We ran DFT (r2SCAN) on an O atom (neighbours Zn at 1.90 Å (which has 4 O), Zn at 1.93 Å (4 O), In at 2.08 Å (5 O); 2.77 Å from the defect) at an O vacancy holding two H (charge 0; as two H on metals; the missing O was bonded to 1 In and 3 Zn; nearest metals Zn at 1.9 Å, Zn at 2.1 Å, Zn at 2.2 Å, In at 2.3 Å and Zn at 3.0 Å) in amorphous InZnO_x (In/Zn = 1/3) (remark: not checked against measurements; a learned potential made the glass; with the core hole its sign may differ) and found that its initial-state O 1s binding-energy shift (relative to its element's mean in the defect-free film) is -0.33 eV and its initial-state O 1s binding-energy shift (relative to the same atom without the defect) is 0.20 eV.

We ran DFT (r2SCAN) on an O atom (bonded to 2 In and 1 Zn; 3.37 Å from the defect) at interstitial H (charge -1; as H on metal; nearest metals Zn at 1.7 Å, In at 1.9 Å, In at 3.4 Å, Zn at 3.5 Å and Ga at 3.5 Å) in InGaZnO₄ in a low-density amorphous state at 4.75 g/cm³ (remark: not checked against measurements; a learned potential made the glass; usually not the lowest form at this charge; includes a lasting rearrangement of the glass; without the cell's charged background, about 0.2 eV higher per unit of positive charge; with the core hole its sign may differ) and found that its initial-state O 1s binding-energy shift (relative to its element's mean in the defect-free film) is -0.64 eV and its initial-state O 1s binding-energy shift (relative to the same atom without the defect) is 0.13 eV.

We ran DFT (r2SCAN) on an O atom (bonded to 3 In and 1 Zn; 2.99 Å from the defect) at interstitial H (charge +1; as a hydroxyl; nearest metals Zn at 2.5 Å, In at 2.5 Å, Ga at 2.6 Å, Zn at 2.7 Å and Zn at 3.0 Å) in amorphous In-Ga-Zn oxide (In:Ga:Zn = 5:1:6) (remark: not checked against measurements; a learned potential made the glass; includes a lasting rearrangement of the glass; without the cell's charged background, about 0.2 eV higher per unit of positive charge; with the core hole its sign may differ) and found that its initial-state O 1s binding-energy shift (relative to its element's mean in the defect-free film) is 0.20 eV and its initial-state O 1s binding-energy shift (relative to the same atom without the defect) is 0.24 eV.

We ran DFT (r2SCAN) on an O atom (bonded to 2 In and 2 Zn; 3.42 Å from the defect) at an O vacancy holding one H (charge -1; as H on metal; the missing O was bonded to 4 Zn; nearest metals Zn at 1.8 Å, Zn at 1.9 Å, Zn at 2.1 Å, Zn at 2.7 Å and Zn at 3.1 Å) in amorphous In-Zn oxide (In:Zn = 1:5) (remark: not checked against measurements; a learned potential made the glass; it may ionize in a larger cell; metals trap two of the electrons, and in HSE06 such forms are almost never as stable as charge +1; without the cell's charged background, about 0.2 eV higher per unit of positive charge; with the core hole its sign may differ) and found that its initial-state O 1s binding-energy shift (relative to its element's mean in the defect-free film) is 0.21 eV and its initial-state O 1s binding-energy shift (relative to the same atom without the defect) is -0.11 eV.

We ran DFT (r2SCAN) on an O atom (of a hydroxyl; neighbours Ga at 2.03 Å (which has 5 O), In at 2.30 Å (4 O); H at 0.980 Å; 0.98 Å from the defect) at interstitial H (charge -1; as a hydroxyl; nearest metals Ga at 2.4 Å, Ga at 2.7 Å, In at 2.7 Å, Ga at 2.8 Å and Ga at 3.1 Å) in amorphous In-Ga-Zn-O (In:Ga:Zn = 2:1:1) (remark: not checked against measurements; a learned potential made the glass; the structure isn't a minimum in HSE06; it may ionize in a larger cell; metals trap two of the electrons, and in HSE06 such forms are almost never as stable as charge +1; without the cell's charged background, about 0.2 eV higher per unit of positive charge; with the core hole its sign may differ) and found that its initial-state O 1s binding-energy shift (relative to its element's mean in the defect-free film) is 0.47 eV and its initial-state O 1s binding-energy shift (relative to the same atom without the defect) is 0.44 eV.

We ran DFT (r2SCAN) on an O atom (bonded to 1 Ga and 3 Zn; 2.77 Å from the defect) at interstitial H (charge -1; as H on metal; nearest metals Ga at 1.6 Å, Ga at 2.2 Å, Ga at 3.0 Å, Zn at 3.1 Å and Zn at 3.3 Å) in amorphous GaZnO_x (Ga/Zn = 1/1) (remark: not checked against measurements; a learned potential made the glass; usually not the lowest form at this charge; without the cell's charged background, about 0.2 eV higher per unit of positive charge; with the core hole its sign may differ) and found that its initial-state O 1s binding-energy shift (relative to its element's mean in the defect-free film) is 0.21 eV and its initial-state O 1s binding-energy shift (relative to the same atom without the defect) is -0.06 eV.

We ran DFT (r2SCAN) on an O atom (bonded to 3 Ga; 3.20 Å from the defect) at an O vacancy holding one H (charge -1; as H on metal; the missing O was bonded to 2 Ga and 1 Zn; nearest metals Ga at 1.4 Å, Zn at 1.5 Å, Ga at 2.1 Å, Zn at 3.1 Å and Ga at 3.3 Å) in amorphous GaZnO_x (Ga/Zn = 2/1) (remark: not checked against measurements; a learned potential made the glass; metals trap two of the electrons, and in HSE06 such forms are almost never as stable as charge +1; without the cell's charged background, about 0.2 eV higher per unit of positive charge; with the core hole its sign may differ) and found that its initial-state O 1s binding-energy shift (relative to its element's mean in the defect-free film) is -0.59 eV and its initial-state O 1s binding-energy shift (relative to the same atom without the defect) is -0.06 eV.

We ran DFT (r2SCAN) on an O atom (bonded to 2 In and 2 Zn; 3.26 Å from the defect) at an O vacancy (charge +2; the missing O was bonded to 2 In and 2 Zn; nearest metals Zn at 2.3 Å, In at 2.6 Å, Zn at 2.8 Å, In at 2.8 Å and Ga at 3.1 Å) in amorphous In-Ga-Zn-O (In:Ga:Zn = 5:1:3) (remark: not checked against measurements; a learned potential made the glass; includes a lasting rearrangement of the glass; without the cell's charged background, about 0.2 eV higher per unit of positive charge; with the core hole its sign may differ) and found that its initial-state O 1s binding-energy shift (relative to its element's mean in the defect-free film) is 0.00 eV and its initial-state O 1s binding-energy shift (relative to the same atom without the defect) is -0.11 eV.

When an O atom (bonded to 2 Ga and 1 Zn; to 1 Ga and 3 Zn without the defect; 1.63 Å from the defect) at an O vacancy (charge +2; the missing O was bonded to 1 In, 1 Ga and 1 Zn; nearest metals Zn at 1.7 Å, Ga at 2.0 Å, In at 2.3 Å, Ga at 2.6 Å and Ga at 2.8 Å) in amorphous In-Ga-Zn-O (In:Ga:Zn = 1:3:2) is calculated with DFT (r2SCAN) (remark: not checked against measurements; a learned potential made the glass; without the cell's charged background, about 0.2 eV higher per unit of positive charge; with the core hole its sign may differ), the initial-state O 1s binding-energy shift (relative to its element's mean in the defect-free film) is 0.43 eV and the initial-state O 1s binding-energy shift (relative to the same atom without the defect) is 0.91 eV.

We ran DFT (r2SCAN) on an O atom (bonded to 3 In and 1 Ga; 3.17 Å from the defect) at an O vacancy (charge 0; the missing O was bonded to 4 In; nearest metals In at 1.7 Å, In at 2.3 Å, In at 2.6 Å, In at 2.7 Å and Ga at 3.4 Å) in amorphous In-Ga-Zn-O (In:Ga:Zn = 10:1:1) (remark: not checked against measurements; a learned potential made the glass; it may ionize in a larger cell; with the core hole its sign may differ) and found that its initial-state O 1s binding-energy shift (relative to its element's mean in the defect-free film) is 0.81 eV and its initial-state O 1s binding-energy shift (relative to the same atom without the defect) is 0.12 eV.

When an O atom (neighbours Ga at 1.81 Å (which has 4 O), Ga at 1.87 Å (4 O), Zn at 1.99 Å (4 O); 3.89 Å from the defect) at interstitial H (charge -1; as H on metal; nearest metals Zn at 1.6 Å, Zn at 1.7 Å, Zn at 2.9 Å, Ga at 3.2 Å and In at 3.5 Å) in amorphous In-Ga-Zn oxide (In:Ga:Zn = 1:1:4) is calculated with DFT (r2SCAN) (remark: not checked against measurements; a learned potential made the glass; usually not the lowest form at this charge; includes a lasting rearrangement of the glass; without the cell's charged background, about 0.2 eV higher per unit of positive charge; with the core hole its sign may differ), the initial-state O 1s binding-energy shift (relative to its element's mean in the defect-free film) is 0.50 eV and the initial-state O 1s binding-energy shift (relative to the same atom without the defect) is -0.92 eV.

We ran DFT (r2SCAN) on an O atom (neighbours In at 2.10 Å (which has 4 O), In at 2.12 Å (5 O), In at 2.21 Å (5 O); 2.67 Å from the defect) at an O vacancy holding one H (charge +1; as H on metal; the missing O was bonded to 3 In; nearest metals In at 2.2 Å, In at 2.2 Å, In at 2.3 Å, In at 3.8 Å and In at 3.8 Å) in amorphous form of In₂O₃ (remark: not checked against measurements; a learned potential made the glass; without the cell's charged background, about 0.2 eV higher per unit of positive charge; with the core hole its sign may differ) and found that its initial-state O 1s binding-energy shift (relative to its element's mean in the defect-free film) is 0.17 eV and its initial-state O 1s binding-energy shift (relative to the same atom without the defect) is 0.38 eV.

When an O atom (neighbours Zn at 1.91 Å (which has 4 O), Zn at 1.91 Å (4 O), Zn at 1.96 Å (4 O), Zn at 2.30 Å (5 O); 2.58 Å from the defect) at an O vacancy (charge +2; the missing O was bonded to 1 In and 2 Zn; nearest metals Zn at 2.2 Å, Zn at 2.3 Å, In at 2.4 Å, Zn at 3.1 Å and In at 3.1 Å) in amorphous In-Ga-Zn-O (In:Ga:Zn = 2:1:3) is calculated with DFT (r2SCAN) (remark: not checked against measurements; a learned potential made the glass; without the cell's charged background, about 0.2 eV higher per unit of positive charge; with the core hole its sign may differ), the initial-state O 1s binding-energy shift (relative to its element's mean in the defect-free film) is -0.16 eV and the initial-state O 1s binding-energy shift (relative to the same atom without the defect) is 0.85 eV.

When an O atom (bonded to 3 Ga; 2.69 Å from the defect) at interstitial H (charge -1; as a hydroxyl; nearest metals Ga at 2.3 Å, Ga at 2.5 Å, Ga at 2.6 Å, Ga at 2.9 Å and Ga at 3.2 Å) in amorphous form of Ga₂O₃ is calculated with DFT (r2SCAN) (remark: not checked against measurements; a learned potential made the glass; metals trap two of the electrons, and in HSE06 such forms are almost never as stable as charge +1; includes a lasting rearrangement of the glass; without the cell's charged background, about 0.2 eV higher per unit of positive charge; with the core hole its sign may differ), the initial-state O 1s binding-energy shift (relative to its element's mean in the defect-free film) is -0.50 eV and the initial-state O 1s binding-energy shift (relative to the same atom without the defect) is -0.58 eV.

When an O atom (bonded to 1 In and 2 Ga; 2.84 Å from the defect) at interstitial H (charge +1; as a hydroxyl; nearest metals Zn at 2.2 Å, Ga at 2.5 Å, In at 2.6 Å, In at 2.9 Å and In at 2.9 Å) in amorphous In-Ga-Zn-O (In:Ga:Zn = 3:1:2) is calculated with DFT (r2SCAN) (remark: not checked against measurements; a learned potential made the glass; without the cell's charged background, about 0.2 eV higher per unit of positive charge; with the core hole its sign may differ), the initial-state O 1s binding-energy shift (relative to its element's mean in the defect-free film) is 0.19 eV and the initial-state O 1s binding-energy shift (relative to the same atom without the defect) is 0.06 eV.

When an O atom (bonded to 2 In and 1 Ga; 2.90 Å from the defect) at an O vacancy (charge +2; the missing O was bonded to 3 In and 1 Ga; nearest metals In at 2.2 Å, Ga at 2.3 Å, In at 2.3 Å, In at 2.8 Å and Ga at 3.1 Å) in amorphous InGaO_x (In/Ga = 3/1) is calculated with DFT (r2SCAN) (remark: not checked against measurements; a learned potential made the glass; without the cell's charged background, about 0.2 eV higher per unit of positive charge; with the core hole its sign may differ), the initial-state O 1s binding-energy shift (relative to its element's mean in the defect-free film) is 0.38 eV and the initial-state O 1s binding-energy shift (relative to the same atom without the defect) is 0.38 eV.